When a (100)-oriented surface of ZrO2 (zirconium dioxide) in #137 (7.2-Å-thick slab) is calculated with SevenNet-l3i5 (machine-learned potential), the surface formation energy is 0.85 J/m^2. In experiments on ZrO2 (tetragonal, P42/nmc), the mean surface energy is 0.9 J/m² (powder, nanostructure, surface enthalpy, nanocrystalline, area from XRD crystallite size, oxide melt solution calorimetry). We ran DFT-PBEsol on the C40 vanadium disilicide(0001) surface in #181 (10.6-Å-thick slab) (remark: doubtful: it includes the strain energy of another functional's geometry) and found that its surface formation energy is 2.48 J/m^2. We ran PET-MAD-S 1.6 (machine-learned potential) on the Al2Ga2As3Sb(11-20) surface in #160 (8.2-Å-thick slab) and found that its surface formation energy is 0.68 J/m^2. We ran DFT-PBEsol on the HgPb3SeTe3(010) surface in #38 (6.1-Å-thick slab) and found that its surface formation energy is 0.44 J/m^2. We ran DFT (LDA) on a (001)-oriented surface of MnMoO4 (manganese molybdate) in #13 (4.7-Å-thick slab) (remark: not the ground state) and found that its surface formation energy is 1.32 J/m^2. We ran PET-OMat-S (machine-learned potential) on the MoHfSi(010) surface in #62 (3.5-Å-thick slab) and found that its surface formation energy is 2.39 J/m^2. We ran SevenNet-0 (machine-learned potential) on the Y3LaO6(11-20) surface in #156 (5.6-Å-thick slab) and found that its surface formation energy is 1.20 J/m^2. When the PdSeS(001) surface in #14 (11.1-Å-thick slab) is calculated with DFT-PBEsol, the surface formation energy is 0.69 J/m^2. We ran PET-OMat-S (machine-learned potential) on a (010)-oriented surface of Cu2SnS3 (dicopper tin trisulfide) in #9 (11.4-Å-thick slab) and found that its surface formation energy is 0.40 J/m^2. We ran RPBE on the (010) surface of SnSiO4 in Cmmm (6.5 Å film) (remark: doubtful: it includes the strain energy of another functional's geometry) and found that its surface formation energy is 0.66 J/m^2. We ran SevenNet-0+D3(BJ) (machine-learned potential) on the Zr2MgO5(001) surface in #63 (10.4-Å-thick slab) and found that its surface formation energy is 1.67 J/m^2. We ran EAM (force field) on the (11-20) surface of AlCu in R-3m (7.0 Å film) and found that its surface formation energy is 1.43 J/m^2. When the Ga5P2As2Sb(11-20) surface in #160 (8.1-Å-thick slab) is calculated with PET-MAD-S 1.6+D3(BJ) (machine-learned potential), the surface formation energy is 0.79 J/m^2. We ran DFT-PBEsol on a (100)-oriented surface of YNi2B2C (yttrium nickel borocarbide) in #139 (3.5-Å-thick slab) and found that its surface formation energy is 2.38 J/m^2. When the Mo2W3(010) surface in #69 (9.0-Å-thick slab) is calculated with DFT-r2SCAN (remark: doubtful: it includes the strain energy of another functional's geometry), the surface formation energy is 3.36 J/m^2. We ran PBE+D4 on the Bi2GaIn(001) surface in #115 (4.7-Å-thick slab) (remark: doubtful: it includes the strain energy of another functional's geometry) and found that its surface formation energy is 0.44 J/m^2. We ran DFT-r2SCAN on the marcasite iron ditelluride(001) surface in #58 (7.8-Å-thick slab) (remark: doubtful) and found that its surface formation energy is 1.02 J/m^2. When the CuPt-ordered Ga2PAs(11-20) surface in #160 (9.7-Å-thick slab) is calculated with DFT (LDA), the surface formation energy is 0.88 J/m^2. When the CuNiCoRu(100) surface in #119 (7.1-Å-thick slab) is calculated with DFT (LDA) (remark: doubtful: it includes the strain energy of another functional's geometry), the surface formation energy is 2.84 J/m^2. When the GaInO3(0001) surface in #148 (4.8-Å-thick slab) is calculated with DFT-PBE, the surface formation energy is 1.09 J/m^2. When the (010) surface of In2GaAlAs4 in Cm (4.2 Å film) is calculated with DFT-PBE (remark: doubtful: it includes the strain energy of another functional's geometry), the surface formation energy is 0.44 J/m^2. When the wurtzite boron phosphide(10-10) surface in #186 (8.3-Å-thick slab) is calculated with RPBE (remark: doubtful: it includes the strain energy of another functional's geometry), the surface formation energy is 1.46 J/m^2. We ran PET-OMat-S (machine-learned potential) on the ScLi6Na(10-10) surface in #166 (4.3-Å-thick slab) and found that its surface formation energy is 0.53 J/m^2. We ran DFT (LDA) on a (001)-oriented surface of bridgmanite (magnesium metasilicate) (4.8-Å-thick slab) and found that its surface formation energy is 1.58 J/m^2. We ran DFT-PBE on the TiHfN2(100) surface in #129 (9.4-Å-thick slab) and found that its surface formation energy is 2.48 J/m^2. We ran DFT-r2SCAN on the (100) surface of YAgTe2 in P-421m (6.9 Å film) (remark: doubtful: it includes the strain energy of another functional's geometry) and found that its surface formation energy is 0.38 J/m^2. When the (001) surface of Pd in Fm-3m (7.9 Å film) is calculated with DFT-PBEsol, the surface formation energy is 1.93 J/m^2. Experiment gives Pd (fcc, Fm-3m) a mean surface energy of 2.1 J/m². When the EuGe2-type calcium disilicide(11-20) surface (3.9-Å-thick slab) is calculated with DFT (LDA) (remark: doubtful: it includes the strain energy of another functional's geometry), the surface formation energy is 1.02 J/m^2. We ran DFT-PBE on the Zn2SeTe(11-20) surface in #156 (6.3-Å-thick slab) and found that its surface formation energy is 0.21 J/m^2. We ran MACE-MPA-0 (machine-learned potential) on the BiNaSe2(001) surface in #227 (12.1-Å-thick slab) and found that its surface formation energy is 0.22 J/m^2. When a (010)-oriented surface of InTe (indium monotelluride) in #12 (8.8-Å-thick slab) is calculated with DFT-PBEsol, the surface formation energy is 0.28 J/m^2. When the (110) surface of MoReS2Te2 in Imm2 (10.2 Å film) is calculated with DFT-PBE, the surface formation energy is 0.41 J/m^2.